First-principles data

Crystal & Space group & Case & Theory & Lowest optical phonon at the zone centre (negative if imaginary) [cm⁻¹] \\
\hline
Be1 Cd1 S1 Se1 & P3m1, trigonal & - & PBEsol & 72.54 \\
hcp Al & P63/mmc & -1.6% uniaxial strain along [0001] & EAM (force field) & 137.0 \\
WZr2TiN4 & Pmm2 & - & SevenNet-l3i5 (machine-learned potential) & 110.4 \\
B2 AuMg & Pm-3m, cubic & +0.75% (001) biaxial strain & PBEsol & 202.9 \\